Simulation summary

* (100)-oriented Ba3 O8 Ti3 surface (space group P-1): r2SCAN+U energy of adsorption Ead of H bound to an anion 0.25 eV
* (-113)-oriented Co13 Fe2 surface (space group P-1): r²SCAN (remark: on (−113), nearest to Co and Fe) EFS(NH3 dissociation, adjacent fragments, r²SCAN) -1.07 eV
* Cs2 Se2 Zn1 (space group Ibam): HSE06 theoretical min. direct gap 3.19 eV, theoretical band gap including spin-orbit coupling 3.01 eV, density 4.45 g/cm^3, E_hull (compound itself excluded from the hull) -65 meV per atom
* Al1 O3 V1 (space group R-3), start: r²SCAN: G0W0@r2SCAN G₀W₀(r²SCAN) bandgap 2.06 eV, minimum spin-conserving direct band gap (r2SCAN+G0W0) 2.19 eV, spin splitting of the conduction band edge (r2SCAN+G0W0) 0.00 eV, valence band edge spin splitting (G0W0 on r2SCAN) 0.00 eV
* Al2 Ca5 O14 Si3 (space group P1): r²SCAN ΔHf -3.25 eV/atom
* (010)-oriented Al1 Cd1 Sb1 Se1 surface (space group Pmn21): r²SCAN γ_surf 0.29 J/m²
* (001)-oriented Mo3 Si3 Ti2 surface (space group I4/m): r²SCAN electron work function 3.97 eV
* ScNbB3 (space group Cmcm): r²SCAN net magnetization 0.00 Bohr magnetons per atom